1. clean Ru(0001), bis(2,4-dimethylpentadienyl)ruthenium adsorbed on a full inhibitor layer of (dimethylamino)trimethylsilane (bound by SiMe3(NMe2) → SiC5H14N* + ½ H2; 1.9 per nm²), less one molecule per cell,, in-plane cell area 1.57 nm²: r2SCAN+rVV10 (remark: the inhibitors move aside, over an unknown barrier) closest C···Ru contact, C of the molecule to Ru of the surface 2.15 Å, shortest Ru(molecule)–Ru(surface) distance 2.62 Å, height of the precursor Ru atom above the topmost heavy atom of the undisturbed layer -2.3 Å, sum of the Bader net atomic charges over the adsorbed molecule -1.00 e